* reaction NiCl2* + Si* → NiCl* + SiCl* on Ni/Si-terminated NiSi(111) precovered with 2.6 Si per nm², lateral cell area: 1.16 nm²: harmonic transition-state theory on rev-vdW-DF2 (remark: this method missed its lab check on clean surfaces' barriers; it may split as it lands; may be too fast, as any rise to the separated fragments isn't counted) log10 of the forward reaction rate per site in s⁻¹ at unit coverages and 200 °C 7.9, log10 of the forward reaction rate per site in s⁻¹ at unit coverages and 300 °C 8.7, log10 of the forward reaction rate per site in s⁻¹ at unit coverages and 400 °C 9.3